Simulation summary

| crystal | theory | remark | log10 k$_{HPL}$ at 100 °C (k in cm³/molecule/s) | log10 k$_{HPL}$ at 200 °C (k in cm³/molecule/s) | log10 k$_{HPL}$ at 300 °C (k in cm³/molecule/s) | log10 k$_{HPL}$ at 400 °C (k in cm³/molecule/s) |
|---|---|---|---|---|---|---|
| oxidative addition reaction W(CO)$_{5}$ + H$_{2}$O → WH(OH)(CO)$_{5}$ in the gas phase | transition-state theory with Eckart tunneling on PBE0-D3(BJ)//ωB97X-D3(BJ) | the same calculation in ωB97M-V missed its lab check on rates; may be far slower at low pressure | -24.8 | -22.3 | -20.6 | -19.3 |